- hexagonal La2O3 (space group P-3m1), N on O's site next to N on O's site, charge +2, spin 1, on the O site with 6 La at a mean 2.73 Å and the O site with 4 La at a mean 2.39 Å, about Cs symmetry, nucleus: La with 5 O at 2.28 to 2.66 Å and 2 N at 2.47 to 3.04 Å, 3.04 Å from the atom with the most spin, mean of 2 alike: hybrid DFT (HSE06) (remark: the isotropic part lacks core polarization) principal ¹³⁹La hyperfine value (smallest in size) 25.1 MHz, principal ¹³⁹La hyperfine value (middle in size) 28.0 MHz, principal ¹³⁹La hyperfine value (largest in size) 50.1 MHz
- clean (0001) surface of ruthenium, band of the wag of CH2 bonded to C and two Ru (the lower in wavenumber of 2 such; one mode per cell) at the reacting site after the step Et* → CH2=CH2* + H* (earlier: Et is adsorbed alone), in-plane cell area of 1.0 nm²: rev-vdW-DF2 (remark: not checked against measurements; the product may have lower forms) infrared intensity (per cell, field normal to the surface) 0.9 km/mol
- bare Ni(111), etch step HF(g) → F (on 3 Ni) + H (on 3 Ni) (HF breaking its H-F bond), 0.83 nm² cell: RPBE//r2SCAN+rVV10 (remark: not checked against measurements) adsorption energy before reaction (negative if bound) 0.13 eV, reaction energy (from the separated reactants to the product) -0.14 eV
- amorphous In-Ga-Zn oxide (In:Ga:Zn = 1:3:6), O atom (bonded to 1 Ga and 3 Zn; 3.34 Å from the defect) at an O vacancy (charge 0; the missing O was bonded to 4 Zn; nearest metals Zn at 1.6 Å, Zn at 1.8 Å, Zn at 1.8 Å, Zn at 2.9 Å and Zn at 3.1 Å): HSE06 on r2SCAN geometries (remark: such values missed their lab check; a learned potential made the glass) quadrupole coupling C_Q of ¹⁷O 2.39 MHz
- reaction Ni(CH2CHCH2)(Cp)* → Ni(CH2CCH2)(Cp)* + H* on Ni-terminated δ-Ni2Si(100) (axes b < a < c) precovered with 22.9 Ni per nm², in-plane cell area 1.05 nm²: rev-vdW-DF2 (remark: this method missed its lab check on clean surfaces' barriers; an adsorbate's ring lies on the surface, and has nearly left its metal; an adsorbed state may be short-lived; the program warned about an electronic state) activation barrier from the adsorbed reactant 1.05 eV
- α-cristobalite SiO2(101) surface with 4.9 single silanol groups per nm², band of the Si-O stretch of OH bonded to Si (mixed with the bend of OH bonded to Si; motion of the slab's own bonds; 6 modes per cell) at the reacting site before the step O-H* + SiMe3(NC4H8) → O-SiMe2(NC4H8)* + CH4, in-plane cell area of 1.6 nm²: DFT (PBEsol) (remark: not checked against measurements; rough, from few k-points) infrared intensity (per cell, summed over both in-plane directions) 740 km/mol
- cleavage of the Si-O bond of Si(CH3)2-O by HF2⁻ in aqueous solution, ring Si(CH3)2O(SiH2O)3 (cluster model of a low-k organosilicate), with 3 extra explicit water molecules and 1 M etchant, via an associative route: PBE0-D3(BJ)/SMD//B3LYP-D4 (remark: this method missed its lab check) Gibbs energy barrier at 25 °C (largest rise from the reactants or any minimum reached first) 79.6 kJ/mol, log10 of the Eyring rate per bond in s⁻¹ (25 °C, 1 mol/L of etchant) -1.2
- [WO2(C6H4NO2)(OH)2]- in aqueous media, distorted octahedral, singlet, ligand bound by 1 carboxyl O and 1 ring N; ligand, in any protonation state: picolinate: ωB97M-V/SMD//B3LYP-D4 with no outer waters Wiberg bond order from W to the ligand's carboxyl O 0.31, Wiberg bond order from W to the ligand's ring N 0.25, lowest Wiberg bond order from W to oxo 1.59, highest Wiberg bond order from W to oxo 1.61, lowest Wiberg bond order from W to hydroxide 0.71, highest Wiberg bond order from W to hydroxide 0.72